DFT results

the aqueous cleavage of the Ge-O bond of Ge(OH)3-OGe(OH)3 (a cluster model of GeO2) by water (2 further explicit waters, in pure water, associative path) was studied in B3LYP-D4/C-PCM (remark: this method missed its lab check), where its free energy difference at 25 °C between the two points that fix the ωB97M-V barrier (upper minus lower) equals 49.8 kJ/mol.
the aqueous oxidation of the Si-As bond of SiH2(OH)-AsH2 (a cluster model of arsenic-doped silicon) by H2O2 with HCl (3 more explicit waters, c(etchant) = 1 mol/L, etchant preassembled, oxidation in multiple steps) was studied in B3LYP-D4/C-PCM (remark: this method missed its lab check), where its free energy difference at 25 °C between the two points that fix the ωB97M-V barrier (upper minus lower) equals 74.6 kJ/mol.
Within B3LYP-D4/C-PCM, the oxidation of the Si-Si bond in the silicon cluster model SiH2F-SiH3 by H2SO5 in aqueous solution (3 more explicit waters, c(etchant) = 1 mol/L, etchant preassembled, oxidation in multiple steps) (remark: this method missed its lab check) is found to have a free energy difference at 25 °C between the two points that fix the ωB97M-V barrier (upper minus lower) of 78.5 kJ/mol.
Within B3LYP-D4/C-PCM, the aqueous cleavage of the Si-H bond of SiH(GeH3)2-H (a cluster model of SiGe) by water (helped by NH3) (3 further explicit waters, etchant at 1 mol/L, associative path) (remark: this method missed its lab check; rough, as its top isn't a saddle) is found to have a free energy difference at 25 °C between the two points that fix the ωB97M-V barrier (upper minus lower) of 116.4 kJ/mol.